Calculated properties

HISS run on As dangling bond backed by one each of As, Ga and In, with an OH group added, near the interface of Al2O3 on As-terminated In0.5Ga0.5As(001), 1.3 Å into the In0.5Ga0.5As from interface 2, the lower As-terminated (001) face of In0.5Ga0.5As against Al2O3 (remark: one site in one model; a metastable level in HSE06; a lower structure may be missing; the passivant also bonds to other atoms; the passivant doesn't stay bonded at the defect; the defect moves or rebonds away from this site; its depth differs with its charge; the same calculation in HSE06 missed its lab check) finished: energy of the 0/-1 transition level relative to the valence-band edge of In0.5Ga0.5As = 0.55 eV